First-principles data

According to r2SCAN, tetragonal MnPd6Ge (P4/mmm, no. 123) has a 3d-projected electron count per Mn site in the occupied bands of 5.4, a centroid of the occupied Mn 3d PDOS (EF = 0) of -2.91 eV, a 4d-projected electron count per Pd site in the occupied bands of 9.3, a centroid of the occupied Pd 4d PDOS (EF = 0) of -2.76 eV, a 4s-projected electron count per Ge site in the occupied bands of 1.5 and a centroid of the occupied Ge 4s PDOS (EF = 0) of -8.56 eV.

According to r2SCAN+rVV10, Ra2CdO2Cl2 (C2/m) has a 4d-projected electron count per Cd site in the occupied bands of 9.9, a band center ε_4d − E_VBM of occupied Cd states of -6.61 eV, a 2p-projected electron count per O site in the occupied bands of 5.4, a band center ε_2p − E_VBM of occupied O states of -0.72 eV, a 3p-projected electron count per Cl site in the occupied bands of 5.8 and a band center ε_3p − E_VBM of occupied Cl states of -2.30 eV.

According to r2SCAN+rVV10, Ca2Ga2Se2S3 (P-3m1) has a 4s-projected electron count per Ga site in the occupied bands of 1.0, a band center ε_4s − E_VBM of occupied Ga states of -7.14 eV, a 4p-projected electron count per Ga site in the occupied bands of 1.7, a 4p-projected electron count per Se site in the occupied bands of 4.4, a band center ε_4p − E_VBM of occupied Se states of -2.66 eV and a 3p-projected electron count per S site in the occupied bands of 5.2.

At the r2SCAN level, monoclinic Ba4RhSb (C2/c, no. 15) shows a 5p-projected electron count per Sb site in the occupied bands of 4.9 and a centroid of the occupied Sb 5p PDOS (EF = 0) of -2.20 eV.

According to r2SCAN+rVV10, orthorhombic PuIBrCl (Imm2, no. 44) has a 6d-projected electron count per Pu site in the occupied bands of 1.8, a 5f-projected electron count per Pu site in the occupied bands of 5.3, a band center ε_5f − E_VBM of occupied Pu states of -0.66 eV, a 5p-projected electron count per I site in the occupied bands of 5.1, a band center ε_5p − E_VBM of occupied I states of -2.01 eV and a 4p-projected electron count per Br site in the occupied bands of 5.2.

At the r2SCAN level, monoclinic SrHf(PO4)2 (C2/c, no. 15) shows a 5d-projected electron count per Hf site in the occupied bands of 1.7, a band center ε_5d − E_VBM of occupied Hf states of -3.96 eV, a 3p-projected electron count per P site in the occupied bands of 1.0, a band center ε_3p − E_VBM of occupied P states of -4.77 eV, a 2p-projected electron count per O site in the occupied bands of 5.0 and a band center ε_2p − E_VBM of occupied O states of -2.50 eV.

According to r2SCAN, monoclinic Hf2ZrNiPd3As4 (Pm, no. 6) has a 5d-projected electron count per Hf site in the occupied bands of 3.1, a centroid of the occupied Hf 5d PDOS (EF = 0) of -3.24 eV, a 4d-projected electron count per Zr site in the occupied bands of 3.0, a centroid of the occupied Zr 4d PDOS (EF = 0) of -2.97 eV, a 3d-projected electron count per Ni site in the occupied bands of 8.9 and a centroid of the occupied Ni 3d PDOS (EF = 0) of -2.03 eV.

According to r2SCAN, Y12Cr5C15 (P-62m) has a 4d-projected electron count per Y site in the occupied bands of 1.9, a centroid of the occupied Y 4d PDOS (EF = 0) of -2.94 eV, a 3d-projected electron count per Cr site in the occupied bands of 5.1, a centroid of the occupied Cr 3d PDOS (EF = 0) of -2.16 eV, a 2p-projected electron count per C site in the occupied bands of 3.2 and a centroid of the occupied C 2p PDOS (EF = 0) of -3.28 eV.

According to r2SCAN, Sr6InAl (I4/mmm) has a 5s-projected electron count per In site in the occupied bands of 1.7, a centroid of the occupied In 5s PDOS (EF = 0) of -5.16 eV, a 5p-projected electron count per In site in the occupied bands of 3.1, a centroid of the occupied In 5p PDOS (EF = 0) of -1.16 eV, a 3p-projected electron count per Al site in the occupied bands of 2.9 and a centroid of the occupied Al 3p PDOS (EF = 0) of -1.10 eV.

According to r2SCAN+rVV10, monoclinic La6Si2PBr3 (C2/m, no. 12) has a 3p-projected electron count per P site in the occupied bands of 3.7, a centroid of the occupied P 3p PDOS (EF = 0) of -2.88 eV, a 4p-projected electron count per Br site in the occupied bands of 5.2 and a centroid of the occupied Br 4p PDOS (EF = 0) of -6.18 eV.

According to r2SCAN, Ti5TaRh6 (Immm) has a 3d-projected electron count per Ti site in the occupied bands of 2.8, a centroid of the occupied Ti 3d PDOS (EF = 0) of -2.39 eV, a 5d-projected electron count per Ta site in the occupied bands of 4.0, a centroid of the occupied Ta 5d PDOS (EF = 0) of -2.26 eV, a 4d-projected electron count per Rh site in the occupied bands of 8.3 and a centroid of the occupied Rh 4d PDOS (EF = 0) of -3.25 eV.

At the r2SCAN level, hexagonal AgAuAl (P-6m2, no. 187) shows a 4d-projected electron count per Ag site in the occupied bands of 9.8, a centroid of the occupied Ag 4d PDOS (EF = 0) of -5.38 eV, a 5d-projected electron count per Au site in the occupied bands of 9.7, a centroid of the occupied Au 5d PDOS (EF = 0) of -5.53 eV, a 3p-projected electron count per Al site in the occupied bands of 2.5 and a centroid of the occupied Al 3p PDOS (EF = 0) of -4.13 eV.